Crystal  Space group  Method  Remark  Net moment [μB/atom]
NbO2  P21/c  r2SCAN+rVV10  -  0.00
monoclinic NdScTe6  #12  r2SCAN+rVV10  4f moments left out  0.00
Ga2Al3BiSb3As  P1  DFT (r2SCAN)  -  0.00
CaPrSiBr  R3m  r2SCAN+rVV10  4f moments left out  0.00
trigonal NaBa2C6S2  #164  DFT-PBEsol  -  0.00
LiMg2Ag  Fm-3m  DFT (r2SCAN)  -  0.00
rhombohedral BiBO3  #167  r2SCAN+rVV10  -  0.00
SnC2NH8I2Br  P1  optB86b-vdW  -  0.00
NiAlSi  P4/nmm  DFT (r2SCAN)  -  0.00
tetragonal ScZr2Nb5Cu4  #123  DFT (r2SCAN)  -  0.00
La3Au3Bi4  I-43d  hybrid DFT (HSE06)  -  0.00
PtTe3  R-3m  r2SCAN+rVV10  -  0.00
rhombohedral WTe3O12  #148  DFT (r2SCAN)  -  0.00
tetragonal LiAgAl2S4  #82  DFT (r2SCAN)  -  0.00
monoclinic ordered K1.5Na1.5ScIn2O6  #12  DFT (r2SCAN)  -  0.00
Ca3ErO4  Pm-3m  DFT (r2SCAN)  4f moments left out  0.00
tetragonal Ag2BeGeSe4  #82  DFT (r2SCAN)  -  0.00
Zr2Nb3Cd5  Amm2  DFT (r2SCAN)  -  0.00
trigonal Ba2TiTa2WO12  #143  r2SCANh  -  0.00
monoclinic Ga2AlAs3  #5  HSEsol  -  0.00
trigonal TmAgTe2  #164  r2SCAN+rVV10  4f moments left out  0.00
monoclinic GeAs2Te4  #12  r2SCAN+rVV10  -  0.00
monoclinic TlSn2Br5  #14  r2SCAN+rVV10  -  0.00
Zn3GeP2Se2  I-42d  r2SCAN+rVV10  -  0.00